Simulation summary

[r²SCAN, with independent particles] Th₃UN₆ (R3̄), gap: own, wavelength: 248, period: 100, width: 30, height: 150: film RI at 248 nm = 2.77, thin-film extinction coefficient (k) at λ = 248 nm = 1.70
[r²SCAN, with independent particles] VCr (Pm3̄m), gap: HSE06, wavelength: 248, period: 100, width: 30, height: 150: film RI at 248 nm = 1.21, thin-film extinction coefficient (k) at λ = 248 nm = 3.93
[r²SCAN, with independent particles] Gd₂O₂Te (I4/mmm), gap: own, wavelength: 248, period: 100, width: 30, height: 150: film RI at 248 nm = 2.78, thin-film extinction coefficient (k) at λ = 248 nm = 1.48
[r²SCAN+U with the gap of G0W0@r²SCAN, with independent particles] CoAl₃O₆ (R3), gap: G0W0, wavelength: 248, period: 100, width: 30, height: 150: film RI at 248 nm = 2.39, thin-film extinction coefficient (k) at λ = 248 nm = 0.52
[r²SCAN, with independent particles] CuNi₃O₆ (P1̄), gap: HSE06, wavelength: 248, period: 100, width: 30, height: 150: film RI at 248 nm = 1.59, thin-film extinction coefficient (k) at λ = 248 nm = 1.51
[PBEsol, with independent particles] NiZnSb (F4̄3m), gap: HSE06, wavelength: 248, period: 100, width: 30, height: 150: film RI at 248 nm = 1.88, thin-film extinction coefficient (k) at λ = 248 nm = 2.54
[r²SCAN, with independent particles] Ca2RuIrO6 (P21/c), gap: HSE06, wavelength: 248, period: 100, width: 30, height: 150: film RI at 248 nm = 2.06, thin-film extinction coefficient (k) at λ = 248 nm = 1.00
[r²SCAN+rVV10 with the gap of HSE06, with independent particles] ordered CdSe₀.₇₅S₀.₂₅ (Pmn2₁), gap: HSE06, wavelength: 248, period: 100, width: 30, height: 240: film RI at 248 nm = 2.89, thin-film extinction coefficient (k) at λ = 248 nm = 1.29